Calculated properties

Task: estimate the HSE06 on r2SCAN geometries result for antimony-doped In2O3 (Ia-3) with [Sb_In] = 1.9×10²¹ cm⁻³ (6.25% of that sublattice) (dopants: neutral and periodic, site neighbors: 6 O, lattice: undoped r2SCAN, SOC: off) (remark: not checked against measurements).
Answer: calculated ⟨E⟩ − Ev of the impurity band in the bandgap 2.43 eV, calculated offset from the valence band maximum to the bottom of the in-gap dopant band 1.63 eV, calculated energy above the VBM of the top of the impurity band in the bandgap 2.62 eV, fractional occupancy f of the in-gap impurity band 100 %, projection of the in-gap impurity band onto the Sb atom 31 % and contribution of the atoms neighboring Sb to the in-gap impurity band 47 %

Q: What does TASK on r2SCAN geometries give for S-substituted SnO2 (P42/mnm, O-site dopant fraction x = 2.08%, N_S = 1.1×10²¹ cm⁻³) (periodic array of neutral dopants, at the undoped r2SCAN lattice, site symmetry m, no spin-orbit coupling) (remark: not checked against measurements; another form is close in energy, and other methods may prefer it; the valence band edge is ill-defined)?
A: The calculated ⟨E⟩ − Ev of the impurity band in the bandgap is 0.36 eV, the calculated offset from the valence band maximum to the bottom of the in-gap dopant band is 0.33 eV, the calculated energy above the VBM of the top of the impurity band in the bandgap is 0.39 eV, the fractional occupancy f of the in-gap impurity band is 100 %, the projection of the in-gap impurity band onto the S atom is 46 % and the contribution of the atoms neighboring S to the in-gap impurity band is 3 %.

Q: What does TASK on r2SCAN geometries give for InGaZnO4 (R3m) with Sb on 11.1% of the Zn sites (1.4×10²¹ cm⁻³) (crystal with Ga and Zn in separate layers, periodic array of neutral dopants, at the undoped r2SCAN lattice, no spin-orbit coupling) (remark: not checked against measurements)?
A: The calculated ⟨E⟩ − Ev of the impurity band in the bandgap is 1.45 eV, the calculated offset from the valence band maximum to the bottom of the in-gap dopant band is 1.19 eV, the calculated energy above the VBM of the top of the impurity band in the bandgap is 1.52 eV, the fractional occupancy f of the in-gap impurity band is 100 %, the projection of the in-gap impurity band onto the Sb atom is 30 % and the contribution of the atoms neighboring Sb to the in-gap impurity band is 51 %.

Q: What does TASK on r2SCAN geometries give for Sb-substituted R3m InGaZnO4 (Zn-site fraction 6.25%, dopant density 7.7×10²⁰ cm⁻³) (crystalline, separate Ga and Zn layers, periodic dopants (q = 0, site sym. m), undoped r2SCAN cell, w/o SOC) (remark: not checked against measurements)?
A: The calculated ⟨E⟩ − Ev of the impurity band in the bandgap is 1.40 eV, the calculated offset from the valence band maximum to the bottom of the in-gap dopant band is 1.29 eV, the calculated energy above the VBM of the top of the impurity band in the bandgap is 1.43 eV, the fractional occupancy f of the in-gap impurity band is 100 %, the projection of the in-gap impurity band onto the Sb atom is 30 % and the contribution of the atoms neighboring Sb to the in-gap impurity band is 50 %.

Task: estimate the LAK on r2SCAN geometries result for La-doped β-Ga2O3 (C2/m, 8.33% of Ga sites substituted, 3.2×10²¹ cm⁻³) (dopants: neutral and periodic, site neighbors: 6 O, lattice: undoped r2SCAN, SOC: off) (remark: not checked against measurements).
Answer: calculated ⟨E⟩ − Ev of the impurity band in the bandgap 0.13 eV, calculated offset from the valence band maximum to the bottom of the in-gap dopant band 0.07 eV, calculated energy above the VBM of the top of the impurity band in the bandgap 0.18 eV, fractional occupancy f of the in-gap impurity band 100 %, projection of the in-gap impurity band onto the La atom 7 % and contribution of the atoms neighboring La to the in-gap impurity band 52 %

Q: What does LAK on r2SCAN geometries give for InGaZnO4 (R3m) with B on 25% of the Ga sites (3.1×10²¹ cm⁻³) (crystal with Ga and Zn in separate layers, periodic array of neutral dopants, at the undoped r2SCAN lattice, site symmetry 3m, no spin-orbit coupling) (remark: not checked against measurements; the valence band edge is ill-defined)?
A: The calculated ⟨E⟩ − Ev of the impurity band in the bandgap is 0.20 eV, the calculated offset from the valence band maximum to the bottom of the in-gap dopant band is 0.07 eV, the calculated energy above the VBM of the top of the impurity band in the bandgap is 0.35 eV, the fractional occupancy f of the in-gap impurity band is 100 %, the projection of the in-gap impurity band onto the B atom is 0.0 % and the contribution of the atoms neighboring B to the in-gap impurity band is 41 %.